{"formula": "V_O–2F complex near the Al2O3/Ge(001) interface", "case": "d = 0.4 Å from interface 1 (upper Ge(001)/a-Al2O3 interface) into amorphous Al2O3", "xc": "HISS", "remark": "one site in one model; not checked against measurements", "energy change on passivation, with atoms exchanged with F2 molecules and the Fermi level at the centre of the germanium band gap (negative if energy is released) [eV]": -7.53, "passivation reaction energy (negative if exothermic) from 2 HF, releasing H2 (Fermi level at mid-gap of Ge) [eV]": -1.45}
{"formula": "Re3 cluster on Cu(100)", "case": "lowest-energy isomer identified, without surface reaction", "xc": "r2SCAN+rVV10", "remark": "this method missed its lab check", "Eb/n relative to isolated adatoms (positive = attractive) [eV]": 1.53, "adatom detachment energy (one atom, final state an isolated adatom) [eV]": 2.10, "E_f/atom, referenced to the bulk metal [eV]": 2.86, "cluster binding energy per atom with respect to atoms in vacuum (> 0 if bound) [eV]": 5.10}
{"formula": "TaIr", "sg": "Pmma", "case": "single-crystalline, (001) top surface, I ∥ [010], specularity parameter p = 0 at all surfaces", "xc": "PBEsol + a Boltzmann size-effect model", "remark": "not checked against measurements; its bulk resistivity comes from a calculation that missed its lab check; the lattice has imaginary phonons at 295 K in one or more functionals", "resistivity of a 5 nm wide square wire at 295 K [μΩ cm]": 32.9, "resistivity of a 10 nm wide square wire at 295 K [μΩ cm]": 29.1, "resistivity of a 20 nm wide square wire at 295 K [μΩ cm]": 27.1}
{"formula": "4H-silicon carbide", "sg": "P6_3mc", "case": "vacancy–phosphorus complex (VC–PSi), hexagonal Si site plus cubic (k) C site, M(q = 0) = 1 μ_B, M(q = -1) = 0 μ_B", "xc": "HISS", "ΔQ (0/-1) [amu^½ Å]": 2.40, "maximum displacement of any atom between the q = 0 and q = -1 geometries [Å]": 0.33}
{"formula": "amorphous indium-zinc oxide (5:1 In:Zn)", "case": "O atom (bonded to 4 In; 2.91 Å from the defect) at an O vacancy holding one H (charge +1; as H on metal; the missing O was bonded to 3 In; nearest metals In at 1.9 Å, In at 2.0 Å, In at 2.1 Å, In at 3.6 Å and In at 3.7 Å)", "xc": "HSE06 on r2SCAN geometries", "remark": "such values missed their lab check; a learned potential made the glass; the sign means little, as η is near 1", "¹⁷O quadrupolar coupling constant C_Q [MHz]": -3.11}
{"formula": "anatase TiO2(001) ALD starting surface with 4.7 terminal hydroxyls (OH) per nm²", "case": "reaction O-Ti(NEtMe)3* + H2O → O-Ti(NEtMe)2(OH)* + HNEtMe (co-reactant's ligand exchange; following O-H* + Ti(NEtMe)4 → O-Ti(NEtMe)3* + HNEtMe; the grafted Ti is bonded to one O of the surface), 1.28 nm² surface cell", "xc": "rev-vdW-DF2//r2SCAN+rVV10", "remark": "r2SCAN+rVV10 missed its lab check on barriers; a barrierless path may exist; a higher saddle may lie on the way; the saddle covers only a later part of the step; the saddle covers only part of the step; the starting surface has a lower form", "reverse barrier from an intermediate [eV]": 0.14}
{"formula": "platinum adatom on tantalum (100)", "xc": "r2SCAN+rVV10", "shortest adatom–Ta bond length at the saddle point of the hop with the lowest activation energy [Å]": 2.50, "height above the topmost atom of the clean surface at the saddle point of the lowest-barrier hop [Å]": 2.07, "q_Bader at the saddle point of the easiest hop [e]": -1.03, "abs(μ_spin) on the adatom (Hirshfeld, easiest-hop saddle) [μB]": 0.00}
{"formula": "Zn_3 cluster on Ru(0001) with a 1/4 ML (2×2) O overlayer in hcp hollow sites", "case": "lowest-energy isomer identified, without surface reaction", "xc": "PBEsol", "remark": "the same calculation in r2SCAN+rVV10 missed its lab check", "Eb/n relative to isolated adatoms (positive = attractive) [eV]": 0.13, "adatom detachment energy (one atom, final state an isolated adatom) [eV]": 0.11, "E_f/atom, referenced to the bulk metal [eV]": 0.02, "cluster binding energy per atom with respect to atoms in vacuum (> 0 if bound) [eV]": 1.56}
{"formula": "α-alumina", "case": "calcium–carbon complex (CaAl–CAl), charge +1, spin 1/2, about C1 symmetry, nucleus: Al with 6 O at 1.80 to 2.00 Å, 1.8 Å from the atom with the most spin", "xc": "r2SCAN on HSE06 geometries", "remark": "a lower, rearranged state exists; the isotropic part lacks core polarization", "isotropic hyperfine parameter a for ²⁷Al [MHz]": -19.2, "²⁷Al anisotropic hyperfine constant b (A∥ = a + 2b) [MHz]": 1.20}
{"formula": "amorphous In-Ga-Zn-O (In:Ga:Zn = 1:3:6)", "case": "O atom (of those within 4 Å) whose 1s level changes most at interstitial H (charge -1)", "xc": "HSE06 on r2SCAN geometries", "remark": "such values missed their lab check; a learned potential made the glass; some sites include a lasting rearrangement of the glass; most sites probably have a lower form", "¹⁷O NMR quadrupolar coupling magnitude abs(C_Q), averaged over the 7 sites with 1 O–Ga and 3 O–Zn bonds each [MHz]": 2.94, "site-averaged ¹⁷O quadrupolar coupling magnitude abs(C_Q) over 3 sites bonded to 1 In, 1 Ga and 1 Zn [MHz]": 4.74, "mean ¹⁷O abs(C_Q), 3 sites bonded to 4 Zn [MHz]": 1.92}
{"formula": "a shorted capacitor of tetragonal (P4mm) BaTiO3 (001) on SrO-ended SrRuO3(001) and under SrO-ended SrVO3(001)", "case": "17 cation planes thick, ending in TiO2, cubic perovskite SrRuO3 and cubic perovskite SrVO3 strained to fit the film, abrupt single-domain model, polarized away from the top interface, reached by spontaneous reversal from the opposite polarity, planes counted from the interface that the polarization points away from", "xc": "r2SCAN+rVV10", "remark": "not checked against measurements", "electronic density of states D(EF) in cation layer 1 [per eV per cation]": 0.0069, "electronic density of states D(EF) in cation layer 2 [per eV per cation]": 0.00013, "electronic density of states D(EF) in cation layer 3 [per eV per cation]": 0.00032, "electronic density of states D(EF) in cation layer 4 [per eV per cation]": 4.8e-06, "electronic density of states D(EF) in cation layer 5 [per eV per cation]": 1.8e-05, "electronic density of states D(EF) in cation layer 6 [per eV per cation]": 2.4e-07}
{"formula": "uncovered (111) face of iridium", "case": "band of the symmetric C-H stretch of CH3 bonded to Ga (2 modes per cell) at the reacting site after the step GaMe3 → GaMe2* + Me*, cell area 1.0 nm²", "xc": "PBEsol", "remark": "the product may have lower forms", "⟨d⟩ of the stretching bonds [Å]": 1.102}
{"formula": "freestanding 10-cation-layer (010) slab cleaved from bulk C2/m β-Ga2O3", "case": "Miller indices referred to a 12.2 × 3.0 × 5.8 Å cell, 2 H2O adsorbed per 69 Å² surface cell on each side", "xc": "r2SCAN on r2SCAN+rVV10 geometries", "remark": "not checked against measurements; sensitive to the arrangement of H", "magnitude of the vacuum-level step across the film [eV]": 1.25}
{"formula": "InGaAs2", "case": "primary knock-on gallium atom, CuAu-ordered zinc blende, PKA bonded to 4 As, 144-atom supercell, 0 K, recoil along [0.32 -1 -0.62], 23° from the nearest bond direction, impact parameter 1.0 Å to the As atom 2.3 Å ahead", "xc": "r2SCAN molecular dynamics", "largest single-atom E_kin excluding the struck atom, following a recoil of 6.91 eV [eV]": 3.2, "largest single-atom E_kin excluding the struck atom, following a recoil of 8.29 eV [eV]": 3.9, "largest single-atom E_kin excluding the struck atom, following a recoil of 9.95 eV [eV]": 4.6, "largest single-atom E_kin excluding the struck atom, following a recoil of 11.9 eV [eV]": 5.6, "largest single-atom E_kin excluding the struck atom, following a recoil of 14.3 eV [eV]": 6.6, "largest single-atom E_kin excluding the struck atom, following a recoil of 17.2 eV [eV]": 7.9}
{"formula": "wurtzite AlN", "sg": "P63mc", "case": "Zn on Al's site next to a vacancy of N, net spin 0 μB at charge 0 and 1 μB at charge -1", "xc": "HSE06 + one-dimensional multiphonon theory", "remark": "such values missed their lab check badly, and real capture can be far faster", "σn (direct multiphonon, 300 K, q = 0) [cm²]": 1.3e-15, "σn (direct multiphonon, 150 K, q = 0) [cm²]": 2e-15, "σn (direct multiphonon, 450 K, q = 0) [cm²]": 9.3e-16, "direct multiphonon electron capture coefficient at 300 K for the defect in charge state 0 [cm³/s]": 2.7e-08, "Eσ for electron capture near 300 K, initial charge state q = 0 [eV]": -0.02}
{"formula": "monoclinic hafnium oxide", "case": "tungsten–tin complex (WHf–SnHf), charge -1, spin 1/2, about C1 symmetry, nucleus: O with 3 Hf at 2.12 to 2.19 Å and 1 Sn at 2.33 Å, 5.57 Å from the atom with the most spin", "xc": "r2SCAN on HSE06 geometries", "remark": "this charge is never the stable one; may be spin-contaminated; in a test radical the isotropic part was over 25% off the all-electron value", "isotropic ¹⁷O HFCC [MHz]": 90.7, "axial component of the ¹⁷O hyperfine tensor, (A∥ − A_iso)/2 [MHz]": 9.95}
{"formula": "Zr atom dissolved interstitially in amorphous Si3N4", "case": "average of the lowest-energy sites of the cells", "xc": "PBEsol on r2SCAN geometries", "remark": "not checked against measurements; a learned potential made the glass; the guest binds to a flaw of the glass in some cells; this method may prefer other sites", "(4+/2+) charge transition level above the VBM [eV]": 0.33}
{"formula": "Si2CN4 (silicon carbodiimide nitride)", "sg": "Aea2", "case": "substitutional cobalt impurity at the silicon site (CoSi), atoms exchanged with reservoirs of the pure elements", "xc": "r2SCAN with HSE06 band edges", "remark": "not checked against measurements", "formation energy with the Fermi level at midgap [eV]": 4.40, "energetically most favorable charge state, Fermi level halfway between VBM and CBM [e]": -1}
{"formula": "CCCHCC adsorbed on Al/Cu-terminated θ-CuAl2(101)", "xc": "optB88-vdW//rev-vdW-DF2", "remark": "the same calculation in rev-vdW-DF2 missed its lab check", "formation energy referenced to gas-phase CH4 and H2 [eV]": 8.35}
{"formula": "Ti (titanium)", "sg": "P6_3/mmc", "case": "freestanding 0.76 nm thick membrane with (10-10) surface orientation, made, 6-atomic-layer slab, Ti-terminated on both sides with an unrelaxed first interlayer spacing of 0.85 Å", "xc": "r2SCAN", "remark": "the relaxation wasn't fully converged; magnetic here, unlike the bulk, perhaps spuriously", "relaxed interlayer distance between layers 1 and 2 from the top [Å]": 0.835, "relaxed interlayer distance between layers 2 and 3 from the top [Å]": 1.606, "relaxed interlayer distance between layers 3 and 4 from the top [Å]": 0.873}
{"formula": "GaSb", "sg": "F-43m", "case": "in compression along [110], other stresses relaxed", "xc": "r2SCAN", "compressive true stress σ_true at 12% compressive strain [GPa]": 13.7, "compressive true stress σ_true at 14% compressive strain [GPa]": 15.8, "compressive true stress σ_true at 14.6% compressive strain [GPa]": 16.0, "compressive true stress σ_true at 16% compressive strain [GPa]": 15.3}
{"formula": "RuSi (ruthenium monosilicide)", "sg": "Pm-3m", "case": "substitutional hafnium impurity at the silicon site (HfSi)", "xc": "RPBE on r2SCAN geometries", "remark": "not checked against measurements", "defect formation energy of dissolved Hf, chemical potentials fixed by bulk Hf and bulk Si [eV]": 0.02}
{"formula": "α-cristobalite SiO2(101) surface with 2.4 trimethylsiloxy and 2.4 OH groups per nm²", "case": "band of the symmetric C-H stretch of CH3 bonded to Si (the lower in wavenumber of 2 such; one mode per cell) at the reacting site after the step O-H* + HfCl4 → O-HfCl3* + HCl, cell area 1.6 nm²", "xc": "r2SCAN+rVV10", "remark": "not checked against measurements; one of several forms of this termination; the product may have lower forms", "IR intensity per cell with the field normal to the surface [km/mol]": 0.3}
{"formula": "zincblende boron arsenide", "case": "beryllium–arsenic complex (BeB–AsB), most stable geometry for each charge state", "xc": "HSE06", "remark": "not checked against measurements", "minimum principal component of the elastic dipole tensor for q = 0 (positive = expansive) [eV]": 17.7, "P2 (q = 0), elastic dipole tensor eigenvalue with P1 ≤ P2 ≤ P3 (positive for expansion) [eV]": 21.8, "largest eigenvalue of the defect force-dipole tensor at charge 0 (positive when the defect expands the lattice) [eV]": 21.9}